DFT results

1. diamond cubic Si, As(Si)–V(Si) pair: hybrid DFT (HSE06) (remark: another spin is within 0.1 eV) net magnetic moment of the defect with charge -1 0 μB
2. β-Si3N4 (P63/m), O on N's site next to a vacancy of N: DFT (r2SCAN) metastable E(+/2+) - E_VBM 1.56 eV, metastable E(0/+) - E_VBM 1.18 eV
3. Nb3Sb2Te5 (I-43m, #217), O(Te), 12d (0.25, 0.5, 0), at the defect's most favourable chemical potentials: r2SCAN with HSE06 band edges charge-state +1 formation energy (EF at the VB maximum) 2.80 eV, charge-state 0 formation energy (EF at the VB maximum) 3.21 eV, charge-state -1 formation energy (EF at the VB maximum) 4.06 eV, charge-state -2 formation energy (EF at the VB maximum) 5.26 eV
4. ordered Cd0.5Zn0.5S (Pna21, #33), V(Zn): hybrid DFT (HSE06) E(0/2+) - E_VBM 0.79 eV, E_CBM - E(0/2+) 1.89 eV, E(2-/0) - E_VBM 1.11 eV, E_CBM - E(2-/0) 1.57 eV
5. InNi2La (Pmma, #51), (101) facet, a half-occupied layer of Ni termination above In and, on the other side, a half-occupied layer of Ni termination above La: DFT (r2SCAN) γ_avg 1.22 J m-2, directionally averaged mean tensile surface stress f 1.1 N/m
6. AuTh (Cmcm, #63), (010) facet, Th termination above Au: DFT (r2SCAN) E_surf 1.00 J m-2
7. monoclinic HfO2 (P21/c), Ca on Hf's site next to Mg on Hf's site: DFT (r2SCAN) (remark: the host may rearrange around Ca_Hf–Mg_Hf(-2); Ca_Hf–Mg_Hf(-4) may not be converged) E(4-/2-) - E_VBM 1.20 eV
8. KSm(SO4)2·H2O (P21/c, #14), (110) facet, O termination above KO and KH: DFT (r2SCAN) surface relaxation Δz of the outer O atoms (relative to the slab center, outward positive) -0.09 Å
9. cubic ZrBaO3 (Pm-3m, #221), V(Zr): r2SCAN with HSE06 band edges ZPL energy for electron capture by the 0 charge state 3.01 eV, relaxation energy E_rel (electron capture, initial charge 0) 3.14 eV
10. Ti2ZrPb3O9 (Cm, #8), H(i): hybrid DFT (HSE06) E(-/+) - E_VBM 3.14 eV, E_CBM - E(-/+) 0.24 eV
11. Ga2Cu2Te3Se (C2, #5), (001) facet, Te termination above Ga, from the bulk band edges: hybrid DFT (HSE06) E_vac − E_CBM 3.94 eV
12. CaCu2S2 (P-3m1), Tb on Ca's site, in the growth that favours it most: r2SCAN with HSE06 band edges (remark: further charges may be stable) charge-state +1 formation energy (EF at the VB maximum) -0.38 eV, charge-state -1 formation energy (EF at the VB maximum) 4.95 eV